Computed values

At the HSE06 level, a substitutional Ru impurity at the Al site in α-Al₂O₃ (M_tot = 1 μ_B at q = 0, M_tot = 0 μ_B at q = -1) shows an acceptor level (0/-) above E_v of 4.36 eV and an acceptor level (0/-) below E_c of 3.76 eV.
At the r2SCAN+rVV10 level, a free-standing (101) film of 12 cation layers cut from polar orthorhombic (Pca21) HfO2 (polar axis c, 1×2 cell, with 1 × (O²⁻ added on the positive face and O²⁻ taken off on the negative face) per 73 Å² cell) (remark: not checked against measurements) shows an average bond length in cation layer 7 from the positive polar surface of 2.131 angstrom, an average bond length in cation layer 8 from the positive polar surface of 2.130 angstrom, an average bond length in cation layer 9 from the positive polar surface of 2.131 angstrom, an average bond length in cation layer 10 from the positive polar surface of 2.130 angstrom, an average bond length in cation layer 11 from the positive polar surface of 2.115 angstrom and an average bond length in cation layer 12 from the positive polar surface of 2.061 angstrom.
According to ωB97M-V//ωB97X-D3(BJ), the gas-phase dissociation W(CO)3(NH3)⁺ → W(CO)2(NH3) + CO⁺ (remark: not checked against measurements; far from the other functionals) has a dissociation energy D_0 of 9.98 eV.
According to r2SCAN, ZrO₂:Sc (Pca2₁, 6.25% cation-site substitution, 1.56% of O sites vacant for charge balance) (cell relaxed to zero stress, single Zr₃₀Sc₂O₆₃ SQS, all units switched together through Pbcm, oxygen penetrating the cation planes) (remark: not checked against measurements) has an energy barrier for polarization reversal of 143.2 meV per formula unit, an E_reversed − E_initial (dopants fixed in place) of 1.6 meV per formula unit and a c-axis spontaneous polarization, half the polarization change on switching of 67.6 μC cm⁻².
At the r2SCAN + a Boltzmann size-effect model level, the calcium rhodium germanide CaRh₂Ge₂ in No. 139 (monocrystalline with (001) top facet, current flow along [100], zero surface specularity) (remark: not checked against measurements; its bulk resistivity comes from a calculation that missed its lab check) shows a thin-film resistivity at 295 K and 5 nm thickness of 41.9 μΩ-cm, a thin-film resistivity at 295 K and 10 nm thickness of 30.2 μΩ-cm and a thin-film resistivity at 295 K and 20 nm thickness of 23.5 μΩ-cm.
At the r2SCAN+rVV10//rev-vdW-DF2 level, the CH₃C adlayer on the Si-terminated TiSi(210) surface (b < c < a) (in-plane cell area 0.97 nm²) (remark: not checked against measurements; the surface itself rearranges) shows a mean formation energy per adsorbate at 10.3 per nm², against CH₄(g) and H₂(g) of 2.65 eV.
At the PBEsol ΔSCF on r2SCAN geometries level, a substitutional F impurity at the O site adjacent to a substitutional Y impurity at the Ti site in anatase TiO₂ (charge 0, atom: Y with 5 O at 2.12 to 2.23 Å and 1 F at 2.25 Å, part of the defect) (remark: such values missed their lab check, which had only other elements) shows a ΔE_B(Y 3d) relative to Y_Ti (q = -1) of 0.46 eV.
At the HISS + one-dimensional multiphonon theory with HSE06 coupling level, a substitutional Fe impurity at the In site in bixbyite In₂O₃ (In site with 6 O ligands, mean bond length 2.18 Å, net spin moment 3 μB when the charge is +2 and 4 μB when it is +1, metastable geometry at charge +1) (remark: a lower electronic state was found; from an extrapolated curve; other routes probably dominate; depends on where the coupling is taken; such values missed their lab check badly, and real capture can be far faster) shows an electron capture cross-section σ_n at room temperature via direct multiphonon emission, defect charge q = +2 before capture of 2.5e-23 cm².
At the r2SCAN+rVV10 level, SiMe3(NMe2) adsorbed on bare AlN(10-10) (coverage 1.08 per nm², intact) (remark: at best metastable, as a reacted form is lower in r2SCAN+rVV10) shows an adsorbate net charge from Bader analysis of -0.10 e and a vacuum level shift ΔE_vac due to adsorption of -1.01 eV.
According to HISS, Fe on Ga's site in beta-Ga2O3 in C2/m (on the Ga site with 6 O neighbours at a mean 2.00 Å, net spin 4 μB at charge +1 and 5 μB at charge 0) (remark: the spin is unsure; such barriers missed their lab check, and real ones can be far lower) has a classical activation energy for electron capture at charge +1, from the CC diagram of 1.61 eV.
According to HSE06 on r2SCAN geometries, an O atom (bonded to 1 In and 3 Zn; 2.55 Å from the defect) at an O vacancy holding two H (charge +2; as one H on metal and a hydroxyl; the missing O was bonded to 1 In and 3 Zn; nearest metals Zn at 1.8 Å, In at 2.0 Å, Zn at 2.4 Å, Zn at 2.4 Å and In at 3.6 Å) in amorphous phase of In-Ga-Zn-O with 5:1:6 cation stoichiometry (remark: such values missed their lab check; a learned potential made the glass; includes a lasting rearrangement of the glass) has a ¹⁷O NMR quadrupolar coupling parameter C_Q of 3.88 MHz.
According to r2SCAN, an O atom (bonded to 3 In; to 4 In without the defect; 2.38 Å from the defect) at an O vacancy (charge 0; the missing O was bonded to 3 In and 1 Ga; nearest metals In at 1.7 Å, Ga at 1.8 Å, In at 2.4 Å, In at 2.6 Å and Zn at 3.3 Å) in low-density amorphous InGaZnO₄ (5.53 g/cm³) (remark: not checked against measurements; a learned potential made the glass; with the core hole its sign may differ) has an O 1s binding energy shift without final-state effects, relative to the O average in the defect-free film of -0.06 eV and an initial-state contribution to the O 1s binding energy shift, referenced to the same atom with no defect present of 0.10 eV.